Crystal & Symmetry & Case & experiment & Theory & Remark & Result \\
\hline
rhombohedral TaWCN & R3m & - & - & PBEsol & - & density of states within about 0.2 eV of the Fermi energy 0.317 states/eV per atom; ⟨v$_F$⟩ 6.744 10⁵ m/s \\
tetragonal Pb$_5$S$_3$Te$_2$ & I4/mmm & under biaxial strain of +1.5% in the (110) plane & - & LAK & - & E(ε) − E(0) 4.423 meV per atom; mean in-plane stress (negative in compression) 1.391 GPa \\
alpha-Ti & P63/mmc & +1% uniaxial strain along [1-100] & - & r2SCAN & without LO-TO splitting & highest phonon wavenumber at q = 0 (without LO–TO splitting) 170 1/cm \\
Nb2O5 & Pbam & +1.5% biaxial strain in the (001) plane & unstrained Nb2O5 (phase not stated): band gap 3.4 eV (approximate) & LDA & - & calculated E$_g$ 2.31 eV \\
trigonal W$_3$Re$_7$ & P3m1 & - & - & PBEsol & - & density of states within about 0.2 eV of the Fermi energy 0.941 states/eV per atom \\
hexagonal Li$_2$MnCr$_3$O$_8$ & P6$_3$mc & using the Li$_2$MnV$_3$O$_8$ cell parameters & - & PBEsol & - & magnetic moment per atom 0.79 μB per atom \\
Zr3Si5C8 & P3m1 & - & - & SevenNet-l3i5 (machine-learned potential) & - & lowest zone-center optical phonon frequency (negative if imaginary) 15.82 1/cm \\
tetragonal Pb$_4$SSe$_3$ & P4/mmm & -4.5% strain along [001], no Poisson relaxation & - & GFN1-xTB (tight binding) & without LO-TO splitting & highest phonon wavenumber at q = 0 (without LO–TO splitting) 287 1/cm \\